First-principles data

Calculations on Sn2Cu2La (P4/nmm) (r2SCAN-optimized geometry) with r2SCAN+SOC yield a ρλ along the a axis at constant λ of 15.5 ×10⁻¹⁶ Ω m², a ρ₀λ product along c (constant mean free path approximation) of 26.7 ×10⁻¹⁶ Ω m² and a ρ×λ figure of merit (constant mean free path, from the isotropic average of the conductivity tensor) of 18.0 ×10⁻¹⁶ Ω m².
With transition-state theory on ωB97M-V//r2SCAN+rVV10, we obtain for the reaction O-Mo(NtBu)2(NMe2)* → O-Mo(NtBu)(NMe2)(NH)* + Me2C=CH2 (alkene elimination; following O-H* + Mo(NtBu)2(NMe2)2 → O-Mo(NtBu)2(NMe2)* + HNMe2; the grafted Mo is bonded to one O of the surface) on OH-terminated α-cristobalite SiO2(101), 4.9 single SiOH/nm² (1.63 nm² slab cell) (remark: not checked against measurements; a lower path may exist) a decadic logarithm of the kinetic constant in 1/s for an intermediate crossing the barrier at 100 °C of -15.9, a decadic logarithm of the kinetic constant in 1/s for an intermediate crossing the barrier at 200 °C of -9.6, a decadic logarithm of the kinetic constant in 1/s for an intermediate crossing the barrier at 300 °C of -5.5 and a decadic logarithm of the kinetic constant in 1/s for an intermediate crossing the barrier at 400 °C of -2.6.
With PBEsol, we obtain for Ti substituting for Mo in Mo3Si (Pm-3n) (remark: not checked against measurements) a ΔEf relative to the most stable Ti site (Mo-rich limit set by E_f = 0 for a native defect) of 0.23 eV, a ΔEf relative to the most stable Ti site (Si-rich limit set by E_f = 0 for a native defect) of 0.00 eV and a ΔEf relative to the most stable Ti site (midpoint chemical potentials) of 0.00 eV.
With RPBE//r2SCAN+rVV10, we obtain for the reaction InI* + F* + SiI4(g) → InI2* + SiFI3(g) at a top In atom (originally bonded to 6 F) on InF3(01-12) slab (lateral cell area of 1.17 nm²) (remark: not checked against measurements; a state may be metastable) an energy change on ligand uptake of -0.24 eV.
With r2SCAN, we obtain for the twin boundary on the (321) plane in C11b MoSi2 a radius of the largest empty sphere, measured to the nearest atom center of 2.29 Å.
With vdW-DF2, we obtain for AlCl3 adsorbed on Cu(100), with half a layer of Cl in fourfold hollows (c(2×2)) (not dissociated, surface concentration 0.99E14 cm-2) (remark: not checked against measurements; may include a relaxation of the slab itself; counts from the monomer, though the vapour can be largely dimers) an adsorption energy, defined as E(adsorbate/surface) − E(surface) − E(free adsorbate) of -0.57 eV.
With ωB97M-V//PBE0-D3(BJ), we obtain for the gas-phase reaction SiH3I → SiH2I + H (remark: not checked against measurements) an enthalpy change for the reaction at 298 K of 377.5 kJ mol⁻¹.
With transition-state theory on optB88-vdW//r2SCAN+rVV10, we obtain for (1,3-cyclohexadiene)(p-cymene)ruthenium adsorbed on clean Ru(0001) (lateral cell area: 1.01 nm²) (remark: not checked against measurements; crowded by its periodic images; the adsorbed molecule has a nearly broken bond) an Arrhenius desorption activation energy of the intact molecule at 250 °C of 2.83 eV, a log10 of the rate coefficient for molecular desorption in s⁻¹ at 150 °C of -14.4, a log10 of the rate coefficient for molecular desorption in s⁻¹ at 250 °C of -7.9, a log10 of the rate coefficient for molecular desorption in s⁻¹ at 350 °C of -3.6 and a log10 of the rate coefficient for molecular desorption in s⁻¹ at 450 °C of -0.4.
With a collision-limit estimate on ωB97M-V//PBE0-D3(BJ), we obtain for the gas-phase reaction AsH2(NHtBu) → AsH2 + NHtBu (remark: not checked against measurements) an upper-limit estimate of log10(k∞ / s⁻¹) at T = 200 °C of -8.1, an upper-limit estimate of log10(k∞ / s⁻¹) at T = 300 °C of -3.4 and an upper-limit estimate of log10(k∞ / s⁻¹) at T = 400 °C of -0.1.
With r2SCAN, we obtain for an O atom (bonded to 4 In; 3.92 Å from the defect) at interstitial H (charge +1; as a hydroxyl; nearest metals In at 2.5 Å, In at 2.6 Å, In at 2.9 Å, In at 3.1 Å and In at 3.3 Å) in In2O3 in the amorphous phase (remark: such values missed their lab check; a learned potential made the glass; the structure isn't a minimum in HSE06) a ¹⁷O quadrupolar coupling constant C_Q of 2.19 MHz and an asymmetry parameter of the nuclear quadrupole interaction of 0.19.
With PBEsol, we obtain for C grain-boundary diffusion in the Σ = 11 (113)[1-10] symmetric tilt GB of FCC Rh (remark: the same calculation in r2SCAN missed its lab check) a substitutional C energy relative to the most stable C site there of 1.78 eV and an energy difference between interstitial C and the most stable state of C there of 0.00 eV.
With r2SCAN+rVV10, we obtain for isolated V atom on substrate-free 1H-MoS2 single layer with a same-side S vacancy pair on nearest-neighbour sites of the upper face (at the top of the penetration barrier) a sheet deformation energy of 3.27 eV.